[PBEsol ΔSCF on r²SCAN+rVV10 geometries] bare cubic TaN(100), distorted, surface Ta atom (bonded to 5 N, and to Cl and Ta of the adsorbate; 0.5 Å below the adsorbate-free surface's top heavy atom; one of 2 alike) beside intact adsorbed TaCl5, coverage 0.65 per nm² (remark: its lab check passed, but had no case like this; the thin slab distorts; the surface is metastable, as it has a lower form; the slab is probably too thin, so it may be 0.4 eV off): core-level Ta 4f7/2 binding-energy shift (relative to the substrate's own line) = -0.19 eV